First-principles data

Formula  Symmetry  System  Theory  Remark  Result  measured
CuNi3  Pm-3m  at 8 GPa  PBE  doubtful  magnetic moment per atom 0.38 μ_B/atom  -
GaB<sub>5</sub>N<sub>3</sub>P<sub>3</sub>  P-6m2  -  rev-vdW-DF2  -  computed energy band gap 0.63 eV  -
PtS2  P-3m1  -  PBE+D3(BJ)  -  lowest q = 0 optical phonon frequency ν<sub>opt</sub> (minus sign if imaginary) 291.7 cm^-1  -
rock-salt CaO  Fm-3m  +1% biaxial strain in the (001) plane  HSE06  -  computed energy band gap 5.28 eV  unstrained CaO (rocksalt, Fm-3m): band gap 6.9 eV